First-principles data

Task: estimate the LAK on r2SCAN geometries result for an O atom (bonded to 2 Ga and 1 Zn; 3.06 Å from the defect) at an O vacancy (charge +2; the missing O was bonded to 3 Ga; nearest metals Ga at 2.3 Å, Ga at 2.3 Å, Ga at 2.9 Å, Zn at 3.0 Å and Ga at 3.0 Å) in a-InGaZnO (In:Ga:Zn = 1:4:1) (remark: such values missed their lab check; a learned potential made the glass; includes a lasting rearrangement of the glass; the sign means little, as η is near 1).
Answer: ¹⁷O quadrupole coupling C_Q (eQV_zz/h) -4.35 MHz

Q: What does r2SCAN give for an O atom (bonded to 3 In and 1 Zn at 1.95 to 2.25 Å) in amorphous In-Zn oxide (In:Zn = 2:1) (defect-free, quenched sample 7) (remark: such values missed their lab check; a learned potential made the glass)?
A: The ¹⁷O quadrupole coupling C_Q (eQV_zz/h) is -1.93 MHz and the EFG tensor asymmetry is 0.53.

Task: estimate the r2SCAN result for an O atom (bonded to 3 In; to 2 In and 1 Ga without the defect; 3.33 Å from the defect) at an O vacancy holding two H (charge 0; as two H on metals; the missing O was bonded to 2 In and 2 Ga; nearest metals In at 1.9 Å, Ga at 2.1 Å, In at 2.1 Å, Ga at 2.9 Å and Ga at 3.4 Å) in amorphous In-Ga oxide (In:Ga = 2:1) (remark: such values missed their lab check; a learned potential made the glass; includes a lasting rearrangement of the glass).
Answer: ¹⁷O quadrupole coupling C_Q (eQV_zz/h) -2.82 MHz and EFG tensor asymmetry 0.82

Task: estimate the HSE06 on r2SCAN geometries result for an O atom (bonded to 1 In, 1 Ga and 1 Zn; 2.67 Å from the defect) at an O vacancy holding one H (charge +1; as H on metal; the missing O was bonded to 1 In, 2 Ga and 1 Zn; nearest metals Ga at 1.8 Å, Zn at 2.2 Å, In at 2.4 Å, Ga at 3.1 Å and Zn at 3.5 Å) in a-InGaZnO (In:Ga:Zn = 2:3:1) (remark: such values missed their lab check; a learned potential made the glass; includes a lasting rearrangement of the glass).
Answer: ¹⁷O quadrupole coupling C_Q (eQV_zz/h) 5.57 MHz

Q: What does r2SCAN give for an O atom (bonded to 2 Ga and 1 Zn; 2.41 Å from the defect) at an O vacancy (charge 0; the missing O was bonded to 2 Ga and 1 Zn; nearest metals Ga at 1.4 Å, Ga at 1.6 Å, Zn at 2.3 Å, Ga at 2.8 Å and Ga at 3.2 Å) in a-GaZnO (Ga:Zn = 5:1) (remark: such values missed their lab check; a learned potential made the glass)?
A: The ¹⁷O quadrupole coupling C_Q (eQV_zz/h) is 5.87 MHz and the EFG tensor asymmetry is 0.54.

Task: estimate the r2SCAN result for an O atom (bonded to 2 Ga and 1 Zn; 1.95 Å from the defect) at interstitial H (charge -1; as a hydroxyl; nearest metals Zn at 2.5 Å, Ga at 2.6 Å, Ga at 2.6 Å, Zn at 2.7 Å and Zn at 2.9 Å) in a-GaZnO (Ga:Zn = 1:1) (remark: such values missed their lab check; a learned potential made the glass; metals trap two of the electrons; the sign means little, as η is near 1).
Answer: ¹⁷O quadrupole coupling C_Q (eQV_zz/h) 4.63 MHz and EFG tensor asymmetry 0.96